{"formula": "clean wurtzite ZnO(10-10)", "case": "ordered monolayer of the carboxylic acid C7HF5O2 (R-COOH → RCOO* + H*, R = pentafluorophenyl, H* on a surface anion), Γ = 2.39 molecules nm⁻², 2/cell", "xc": "optB88-vdW on rev-vdW-DF2 geometries", "remark": "not checked against measurements", "reaction energy per molecule (from the uncoated surface and the gas, negative if favourable) [eV]": -3.05}
{"formula": "reaction MoCp2Cl2(g) + 5/4 NH3(g) → Mo(s) + 7/4 CpH(g) + 5/4 HCN(g) + 2 HCl(g)", "xc": "rev-vdW-DF2", "remark": "this method missed its lab check, putting depositions too far uphill", "electronic reaction energy [eV]": 3.72, "reaction free energy with each gas at 1 bar (200 °C) [eV]": 1.18, "reaction free energy with each gas at 1 bar (300 °C) [eV]": 0.74, "reaction free energy with each gas at 1 bar (400 °C) [eV]": 0.30}